Computed values

Crystal & Space group & System & Method & Remark & Result \\
\hline
Al$_7$InN$_8$ & Cm, #8 & substitutional Re impurity at the Al site, atomically ordered alloy, substitution at the 4b Wyckoff site, 4 neighbouring N atoms, average site–N distance 1.90 Å & r2SCAN with HSE06 band edges & spin-orbit coupling matters here, and is left out; less sure for a partly filled d or f shell; the host's gap may be too narrow & (2+/+) CTL above the VBM 2.33 eV; (2+/+) CTL below the CBM 2.20 eV; (+/0) CTL above the VBM 3.22 eV; (+/0) CTL below the CBM 1.31 eV; (0/-) CTL above the VBM 3.99 eV; (0/-) CTL below the CBM 0.54 eV \\
bare (010) surface of NiSi (space group Pnma, b < a and b < c) & - & O atom (bonded to C and Ti) of intact adsorbed Ti(OMe)4, surface coverage 0.89 nm⁻² & r2SCAN on r2SCAN+rVV10 geometries & the thin slab distorts; the surface is metastable, as it has a lower form; partly dissociated, with a bond stretched by over 18% & Bader charge on O in the ground state -1.13 e; Bader atomic charge q(O) in the core-hole final state, hole charge counted -0.70 e; core-hole-induced increase in the adsorbate's Bader electron count (overestimates CT) 0.70 \\
shorted MIM capacitor with a wurtzite Al$_{0.67}$Sc$_{0.33}$N(0001) dielectric and Pt(111) electrodes & - & 8 cation planes thick, ordered alloy with zigzag chains of the rarer cation, fcc Pt strained to fit the film, abrupt single-domain model, polarized from bottom to top, with one added H atom in the layer of cation plane 4 from the bottom, one per 55 Å², neutral cell & spin-polarized r2SCAN+rVV10 on geometries relaxed without spin & not checked against measurements & raw formation energy of an added H atom with respect to H$_2$ at 0 K 0.55 eV \\
near-interfacial V_O in an amorphous ZrO$_2$/Al$_2$O$_3$ bilayer, both layers amorphous & - & 0.1 angstroms inside the Al$_2$O$_3$ (amorphous) from interface 1 & HSE06 & one site in one model; the glass itself may hold the carrier; the defect moves or rebonds away from this site; a lower structure may be missing; this method missed its lab check & (+2/+1) charge transition level above the a-ZrO$_2$ VBM 4.51 eV \\
hydroxylated ($\bar{1}$11) face of monoclinic-phase HfO$_2$ with singly coordinated OH at 2.3 nm⁻² and bridging OH at 2.3 nm⁻² & - & band of the Hf-O stretch of O bonded to Hf and Si (one mode per cell) at the reacting site after the step O-H* + SiMe3Cl → O-SiMe3* + HCl, 1.3 nm² surface cell & rev-vdW-DF2 & such values missed their lab check in r2SCAN+rVV10; the product may have lower forms; less sure, as it couples to atoms that were held & harmonic vibrational frequency 408 cm^-1 \\
unpassivated Co(0001) surface & - & reaction AlCl3 → AlCl2* + Cl* (dissociative adsorption), 0.84 nm² supercell & RPBE//r2SCAN+rVV10 & r2SCAN+rVV10 missed its lab check on barriers; a barrierless path may exist; a higher saddle may lie on the way; other bonds change too; the saddle covers only a later part of the step; the saddle covers only part of the step; the saddle may be that of another motion & energy barrier of the reverse step 0.25 eV \\
CH$_4$ adsorbed on hydroxylated monoclinic ZrO$_2$($\bar{1}$11), with 2.3 terminal OH, 2.3 bridging OH and 2.3 H$_2$O per nm² & - & intact molecule, surface coverage 0.75 nm^-2 & HSE06-D3//r2SCAN+rVV10 & not checked against measurements & adsorption energy E$_{ads}$ (negative = exothermic) -0.26 eV \\
orthorhombic (Pca2_1) Hf$_{0.5}$Zr$_{0.5}$O$_2$(001) ferroelectric capacitor with Mo(110) electrodes at zero bias & - & film of 8 cation layers, cation-ordered alloy, lattice-matched bcc Mo, sharp interfaces and one domain, cubic fluorite as the P = 0 reference, first metal plane of the top electrode made of Ti, P up, toward the top interface & TASK on r2SCAN+rVV10 geometries & not checked against measurements; a band edge is near the Fermi level in r2SCAN+rVV10, so carriers may spill into the film & out-of-plane electric field E$_{film}$ (negative if opposed to the polarization P) -7.6 MV/cm \\
H-terminated Ge(111) (one H per top Ge atom) with 4.8 H per nm² additionally adsorbed & - & removal of one surface atom as GeH3(g), 1.25 nm² supercell & r2SCAN+rVV10 & not checked against measurements; a rebuilt layer, which a real surface needn't reach; an upper bound & removal energy of the most easily removed site found, with surface species providing any ligands 3.00 eV \\
O vacancy with added H and Cl near the interface of Si4O5N2 on Si(001) & - & 0.3 angstroms inside the Si$_4$O$_5$N$_2$ (amorphous) from interface 1 & HSE06 & one site in one model & M$_{tot}$ (spin) for charge state +2 0.00 μ_B \\
rhodium silicide & Pnma, #62 & Na diffusion by exchange with a vacancy, Si sublattice, paired with V_Si, lattice parameters b < a < c & r2SCAN & not checked against measurements; the host rearranges differently round the pair and the lone vacancy & impurity–vacancy binding energy (positive if attractive) 0.56 eV \\
(101) face of α-cristobalite (SiO$_2$) bearing 4.9 single silanols (≡Si–OH) per square nanometre & - & reaction O-Si(OEt)3* + H2O2 → O-Si(OEt)2(OOH)* + EtOH (co-reactant's ligand exchange; following O-H* + Si(OEt)4 → O-Si(OEt)3* + EtOH; the grafted Si is bonded to one O of the surface), cell area 1.63 nm² & r2SCAN+rVV10 & - & Δμ$_z$ per cell (z outward, surface after the step minus surface before, any gaseous product removed) 0.03 e Å \\
perovskite-type PbTiO$_3$ in which zirconium replaces 6 of the titanium atoms in 8 formula units & - & one SQS, stress-free, space group Cc, pseudocubic axes a ≤ b ≤ c, single domain at 0 K and fixed strain & LDA & not checked against measurements; the cell is polar, so this may be a frozen ferroelectric's response & large-signal ε$_r$ (E ∥ b, ±1 MV/cm) 102; ΔP$_b$ at 1 MV/cm (stiffer polarity) 7.18 μC/cm2; stored energy density U under an electric field of 1 MV/cm in the less polarizable sense along b 3.43 J/cm³; electric-field-induced polarisation under 1 MV/cm in the more polarisable sense of the b axis 10.68 μC/cm2; volumetric capacitive energy density at 1 MV cm⁻¹ along b, for the field sign giving the larger induced polarization 5.83 J/cm³ \\
(110) NiF$_2$ surface & - & reaction Ni(TMEDA)* + 2 F* → Ni vacancy + NiF2(TMEDA)(g) (TMEDA = tetramethylethylenediamine) at a top Ni atom (originally bonded to 5 F), 1.20 nm² supercell & r2SCAN+rVV10 & not checked against measurements; another spin state is close in energy & desorption energy (E$_{des}$) of the etch product 6.44 eV \\
gaseous ScCp2H & - & name: bis(cyclopentadienyl)hydridoscandium & G0W0@ωB97X-D3(BJ)//ωB97X-D3(BJ) & not checked against measurements & negative of the energy of occupied level 13 relative to vacuum, counted from the highest, degenerate levels grouped 26.9 eV; negative of the energy of occupied level 14 relative to vacuum, counted from the highest, degenerate levels grouped 37.6 eV \\
uncovered β-Ga$_2$O$_3$ (010) surface & - & ordered monolayer of the thiol C10H5F17S (R-SH → RS* + H*, R = 1H,1H,2H,2H-perfluorodecyl, H* on a surface anion), 2.91 molecules per square nanometre, with 2 in the computational cell & optB88-vdW on rev-vdW-DF2 geometries & not checked against measurements; the uncoated surface has a lower, rebuilt form & monolayer formation energy per molecule from the uncoated substrate and the vapor (negative values favorable) -3.51 eV \\
fluorinated m-HfO$_2$($\bar{1}$11), F areal density 18.3 × 10¹⁴ cm⁻² & - & reaction Hf* + 4 F* + 2 Sn(acac)2(g) → Hf vacancy + HfF2(acac)2(g) + 2 SnF(acac)(g) at a top Hf atom (originally bonded to 6 F; already out on the surface, 6.3 Å from its lattice site), on a reconstructed surface, cell area 1.31 nm² & rev-vdW-DF2//r2SCAN+rVV10 & r2SCAN+rVV10 missed its lab check on which materials etch; the surface has many rebuilt forms, and lower ones may exist; the surface is metastable, as it has a lower form & overall reaction energy per removed atom 1.14 eV \\
encounter complex in the gas-phase protolytic reaction of RhCl2F with HF yielding RhClF2 and HCl & - & on the triplet surface & PW6B95-D3(BJ)//ωB97X-D3(BJ) & not checked against measurements & enthalpy minus the summed enthalpies of the isolated reactants, all at 298 K -39.6 kJ/mol \\
4H-silicon carbide & - & N interstitial defect complexed with a substitutional Ti impurity at the Si site, charge-state-specific ground-state geometry & HSE06 & the spin is unsure; its two charges lie on unlike sites or axes; not checked against measurements & defect level E(+1/0) − E$_v$, hydrostatic strain with ΔV/V₀ = -1.5% 0.582 eV; defect level E(+1/0) − E$_v$, hydrostatic strain with ΔV/V₀ = +1.5% 0.536 eV; CTL (+1/0) from the valence band edge at -1% strain, [100] uniaxial loading, most favourable orientation 0.524 eV; CTL (+1/0) from the valence band edge at +1% strain, [100] uniaxial loading, most favourable orientation 0.346 eV \\
interstitial C near the SiO$_2$/4H-SiC interfaces on both polar faces (model 3) & - & 0.6 Å into the amorphous SiO2 from interface 2, the C face, (000-1), of 4H-SiC against SiO2, bonded to 1 C + 1 O at charge +2, bonded to 1 C + 1 H + 2 Si at charge -2 & HISS & one site in one model; includes a wider rearrangement of the stack; the defect moves or rebonds away from this site; not converged with the cell's size; the same calculation in HSE06 missed its lab check & E(+2/+1) − E$_V$ in terms of the 4H-SiC valence band edge 0.24 eV; E(+1/0) − E$_V$ in terms of the 4H-SiC valence band edge 1.22 eV \\
2H-MoTe$_2$:S (P63/mmc, [S] = 2.6×10²⁰ cm⁻³, 1% of Te sites) & - & bulk layered compound, periodic impurities in the neutral charge state, lattice vectors from r2SCAN+rVV10 before doping, SOC off & r2SCAN on r2SCAN+rVV10 geometries & not checked against measurements & change in VBM energy due to doping, with the host atom cores as reference 0.009 eV; unfolded weight at the valence band edge E$_v$ 99 %; S contribution to the valence band maximum 0.5 %; conduction-band shift ΔE$_c$ relative to the undoped crystal, aligned at the host cores 0.007 eV; spectral weight retained by the conduction band edge 99 %; S contribution to the conduction band minimum 0.2 % \\
clean Al(111) single-crystal surface & - & ordered monolayer of the phosphonic acid C10H6F17O3P (R-PO(OH)2 → RPO3* + H2, R = 1H,1H,2H,2H-perfluorodecyl), 3.63 molecules per square nanometre, with 1 in the computational cell & optB88-vdW on rev-vdW-DF2 geometries & not checked against measurements; noisy by about 0.05 eV & Φ$_{bare}$ 4.23 eV \\
non-crystalline In–Ga–Zn oxide with [In]:[Ga]:[Zn] = 1:3:6 & - & Zn atom (neighbours O at 1.83, 1.89 and 1.99 Å; nearest metal Zn at 2.82 Å; 2.47 Å from the defect) at an O vacancy (charge +2; the missing O was bonded to 1 Ga and 3 Zn; nearest metals Zn at 2.0 Å, Zn at 2.5 Å, Zn at 2.8 Å, Zn at 2.8 Å and Ga at 3.0 Å) & HSE06 on r2SCAN geometries & such values missed their lab check; a learned potential made the glass; includes a lasting rearrangement of the glass & C_Q(⁶⁷Zn) 50.0 MHz; asymmetry parameter of the nuclear quadrupole interaction 0.75 \\
cubic lanthanum(III) oxide & - & N interstitial defect & r2SCAN with HSE06 band edges & a lower state may be missing; such peaks were too low in GaN & PL band maximum ħω_max for radiative capture of a VBM hole in charge state -1 1.33 eV \\
N_O near the a-HfO$_2$/a-InGa$_3$Zn$_2$O$_8$ interface & - & 1.5 Å into the amorphous InGa3Zn2O8 from interface 1, at a site bonded to 2 Ga + 1 Hf, Fermi level at the VBM of amorphous InGa3Zn2O8, against N2 molecules and O2 molecules & HSE06 & one site in one model; a nearby site is lower; a lower state of another sort isn't counted; includes a wider rearrangement of the stack; not converged with the cell's size; an unsure charge correction; not checked against measurements & formation energy of the defect with charge q = +3 -3.84 eV \\
polar orthorhombic (Pca21) ZrO2 with Ce on 12.5% of the cation sites, with the dopants filling adjacent cation planes in turn, normal to the polar phase's a axis & - & stress-free, Zr28Ce4O64 cell, single domain, axis 1 the long one and 3 along the polarization as counted from fluorite & LDA & not checked against measurements & elastic stiffness coefficient c11 (Voigt notation) 373 GPa; elastic stiffness coefficient c22 (Voigt notation) 375 GPa; elastic stiffness coefficient c33 (Voigt notation) 343 GPa; elastic stiffness coefficient c23 (Voigt notation) 127 GPa; elastic stiffness coefficient c13 (Voigt notation) 127 GPa; elastic stiffness coefficient c12 (Voigt notation) 163 GPa \\
Si0.5Ge0.5(100)-(2×1), with one F on each dimer atom & - & etch step (*Ge)GeF3 + HF(g) → *GeH + GeF4(g) (HF breaking the last Ge-Ge back bond; once the site has reacted with 2 F2), 1.22 nm² cell & r2SCAN+rVV10 & this method missed its lab check on barriers; one random arrangement of the alloy & barrier height measured from the adsorbed state 1.94 eV; TS energy relative to separated reactants 1.44 eV; E$_a$,rev (from the adsorbed products) 1.58 eV \\
ditantalum nitride & P$\bar{3}$1m, #162 & argon trapped by the tantalum vacancy, Ar adjacent to 4 N and 5 Ta & r2SCAN & not checked against measurements; the lowest interstitial has a host atom off its site, which may take a high barrier to reach; in the undisturbed crystal it would dissolve less, bind to vacancies more strongly and perhaps move faster & binding energy E$_b$ between the vacancy and the Ar interstitial (zero-point vibrations omitted, positive if binding is favourable) 6.38 eV; interstitial Ar–vacancy binding energy including zero-point energy (positive = attractive) 6.38 eV \\
bare Pt(111) & - & ordered monolayer of the phosphonic acid C10H6F17O3P (R-PO(OH)2 → RPO3* + H2, R = 1H,1H,2H,2H-perfluorodecyl), 3.75 molecules per nm², 1 per cell & r2SCAN+rVV10 on rev-vdW-DF2 geometries & not checked against measurements & monolayer formation energy per molecule from the uncoated substrate and the vapor (negative values favorable) -0.93 eV; Φ$_{bare}$ 5.84 eV \\
uncovered (110) face of molybdenum & - & Ti atom (bonded to 4 O) of intact adsorbed Ti(OiPr)4, surface coverage 0.65 nm⁻² & RPBE ΔSCF on r2SCAN+rVV10 geometries & not checked against measurements; less sure for a transition metal in a compound & core-level Ti 2p3/2 binding-energy shift (relative to Ti bonded to 4 O in gaseous Ti(OiPr)4, after adding the adsorbate-free surface's work function) -2.13 eV \\
interstitial Re in amorphous W$_2$C & - & initially placed in the largest voids and relaxed, averaged over sites & r2SCAN & this method missed its lab check; a learned potential made the glass; an estimate, as the glass settled further at some sites; the glass settled further at some sites; other atoms move most in some hops; single hops understate the barrier to diffusion & saddle-point solution energy of the lowest-barrier hop vs. bulk Re 2.84 eV \\
an extra Rh atom in hydrogenated amorphous silicon carbonitride (SiCN:H) with 21% H & - & charge +2, Fermi level at mid-gap, mean over cells' lowest sites & r2SCAN & not checked against measurements; the glass is a bond-switching model; the guest binds to a flaw of the glass in some cells; the glass settled further in some cells; charge or spin leaves the guest in some cells & solution energy relative to bulk Rh 2.50 eV; solution energy referenced to the isolated Rh atom -2.91 eV \\